AlI3* + RhCl3* → AlClI3* + RhCl2* on RhAl(110) (Al/Rh termination) / RPBE//rev-vdW-DF2 (remark: close to its periodic image, so may depend on the cell's size; further bonds break past the saddle) / transition-state energy relative to the separately adsorbed reactants 0.58 eV
antipolar orthorhombic (Pbca) HfO2 with uncompensated vacancies on 1.56% of the O sites, stress-free, Hf32O63 cell / PBEsol (remark: not checked against measurements) / shortest pseudocubic lattice parameter 4.989 angstrom / intermediate-length cell edge in the pseudocubic setting 5.037 angstrom / pseudocubic long-axis length 5.217 angstrom
aqueous [RuF3(H2O)3], octahedral, doublet / B3LYP-D4/C-PCM with no outer waters / minimum Ru–F bond length 1.952 angstrom / greatest distance from Ru to a bonded F atom 1.977 angstrom / shortest Ru–OH2 bond length 2.095 angstrom / longest Ru–OH2 bond length 2.108 angstrom
amorphous indium gallium zinc oxide with an atomic ratio of In:Ga:Zn = 1:1:2, O atom (bonded to 1 In, 1 Ga and 2 Zn; 3.54 Å from the defect) at interstitial H (charge -1; as H on metal; nearest metals Zn at 1.7 Å, In at 1.9 Å, Zn at 3.2 Å, Ga at 3.3 Å and Ga at 3.3 Å) / LAK on r2SCAN geometries (remark: such values missed their lab check; a learned potential made the glass; usually not the lowest form at this charge) / C_Q (e²qQ/h) of ¹⁷O 2.62 MHz
CH3C(C)C(C)CHCHCC + O → CH2C(C)C(C)CHCHCC + OH reaction with all species adsorbed on Ru(0001) / r2SCAN+rVV10//rev-vdW-DF2 (remark: not checked against measurements) / energy change of the surface reaction, each species adsorbed on its own 0.56 eV
intermediate in the aqueous cleavage of the Si-N bond of SiH3-NHSiH3 (a cluster model of hydrogen-rich nitride or polysilazane) by water (helped by H3PO4), 3 further explicit waters, etchant at 1 mol/L, associative path; at this point: adduct / B3LYP-D4/C-PCM / Si–N distance to the leaving group 2.084 angstrom / Si–O bond distance (new bond) 1.877 angstrom / ∠(new ligand–central atom–leaving group) 178 degrees
Si2N2O [Cmc21, no. 36], O vacancy, μ_tot(q = -1) = 1 μB, μ_tot(q = -2) = 0 μB / HISS + one-dimensional multiphonon theory with HSE06 coupling (remark: a lower electronic state was found; depends on where the coupling is taken; such values missed their lab check badly, and real capture can be far faster) / σn (direct multiphonon, 300 K, q = -1) 4e-22 cm²
Si(100)-(2×1):H with one H per dimer atom, reaction Mo(NMe2)4 → Mo(NMe2)3* + NMe2* (opening one of the surface's Si-Si bonds; Mo(NMe2)4 = tetrakis(dimethylamido)molybdenum), 1.18 nm² slab cell, gas phase at 10 Pa / transition-state theory on rev-vdW-DF2//r2SCAN+rVV10 (remark: this method missed its lab check on sticking probabilities; a higher saddle may lie on the way; a structure isn't fully relaxed; an electron probably moves on adsorption; an unconfirmed saddle; crowded by its periodic images; the product can fall back, so it assumes a further step that takes 1 s; with estimated vibrations) / log10 of the site-normalised net rate (s⁻¹) at 150 °C, parallel reactions not considered -9.9 / log10 of the site-normalised net rate (s⁻¹) at 250 °C, parallel reactions not considered -10.7 / log10 of the site-normalised net rate (s⁻¹) at 350 °C, parallel reactions not considered -11.2 / log10 of the site-normalised net rate (s⁻¹) at 450 °C, parallel reactions not considered -11.6
gas-phase ion-pair formation e⁻ + AlH(NMe2)2 → AlH(NMe2)⁺ + NMe2⁻ + e⁻ / ωB97M-V//ωB97X-D3(BJ) (remark: not checked against measurements) / 0 K thermochemical limit for the reaction 10.05 eV
W_Rh in RhSi(011) (structure type MnP, Si termination, depth 0.5 Å), axes chosen so that b < a < c / rev-vdW-DF2 / height of the tungsten atom over the uppermost atoms of the pristine surface -0.27 angstrom / off-centre displacement of the tungsten atom 0.26 angstrom / minimum W–Si interatomic distance 2.42 angstrom / minimum W–Rh interatomic distance 2.80 angstrom / W Bader charge 0.17 e / largest atomic displacement in the host lattice 0.13 angstrom
amorphous In-Ga-Zn oxide (In:Ga:Zn = 1:3:2), O atom (bonded to 1 In, 1 Ga and 1 Zn; 3.39 Å from the defect) at an O vacancy (charge 0; the missing O was bonded to 2 In, 1 Ga and 1 Zn; nearest metals In at 1.4 Å, Ga at 1.6 Å, In at 2.5 Å, Zn at 2.6 Å and Ga at 3.7 Å) / r2SCAN (remark: not checked against measurements; a learned potential made the glass; with the core hole its sign may differ) / ΔEB(O 1s, initial state) with respect to the pristine-film O average -0.02 eV / initial-state oxygen 1s core-electron binding energy minus that of the same atom without the defect 0.14 eV
clean (111) surface of copper, Ge atom (bonded to 3 Cu of the surface) of reacted GeH2 (split into Ge (on Cu) and 2 × H (on Cu)), adsorbed at an areal density of 1.14/nm² / PBEsol ΔSCF on r2SCAN+rVV10 geometries (remark: not checked against measurements; a 3p hole stands in for the 3d one; other products may be lower) / EB(Ge 3d5/2) + Φ(adsorbate-free surface) − EB(Ge 3d5/2 of Ge bonded to 2 H in gas-phase GeH2) -4.17 eV
bare amorphous InGaZnO4 substrate, surface Zn atom (bonded to 4 O; 1.8 Å below the adsorbate-free surface's top heavy atom) beside reacted AlMe2Cl (split into CH3AlCl (on O) and CH3 (on O)), adsorbed at an areal density of 0.86/nm² / HSE06 ΔSCF on r2SCAN+rVV10 geometries (remark: its lab check passed, but had no case like this; one small patch, and a learned potential made the glass; its calibration, in a metal, may not carry over; other products may be lower) / Zn 2p3/2 core-level binding energy (CLBE, from the surface's pre-adsorption vacuum level, aligned to one measured peak) 1027.43 eV
Ga2O3 (amorphous), Ga atom (bonded to 4 O at 1.81 to 1.94 Å), defect-free quenched configuration #3 / r2SCAN with semicore states (remark: such values missed their lab check; a learned potential made the glass) / nuclear quadrupole coupling constant C_Q of ⁷¹Ga 23.9 MHz
regular zirconium-oxygen bond near the interface of amorphous ZrO2 on amorphous SiO2, 2.1 Å into the amorphous ZrO2 from interface 1, total charge 0, reaction: Zr-O + H2O → Zr-OH + H-O / RPBE + transition-state theory with a kT/h prefactor (remark: one path at one site in one model; the bonds that change differ from those named; an end point may not be fully relaxed; may include a change elsewhere in the stack; more than one step, with one saddle converged; not checked against measurements) / log10 of the ZPE-corrected forward rate constant in s⁻¹ at 125 °C -6.0 / log10 of the ZPE-corrected forward rate constant in s⁻¹ at 400 °C 2.0
gas-phase dissociation AlH3(SMe2)⁺ → AlH2(SMe2) + H⁺ / ωB97M-V//ωB97X-D3(BJ) (remark: not checked against measurements) / D(0 K) 8.36 eV